r2SCAN on r2SCAN+rVV10 geometries gives an O atom (bonded to C, and to Hf of the surface) of intact adsorbed acetic acid on non-crystalline HfO<sub>2</sub> carrying 6.7 fluorine atoms per nm² of surface (areal coverage of 0.84 per square nanometer) (remark: one small patch, and a learned potential made the glass; the surface is metastable, as it has a lower form; at best metastable, as a reacted form is lower; a bond of the surface opens) a Bader charge on O in the ground state of -1.26 e, a Bader charge of O with the core hole (hole charge included) of -0.72 e and a gain in QTAIM electron population of the adsorbate due to the core hole (exaggerates the charge transfer) of 0.15.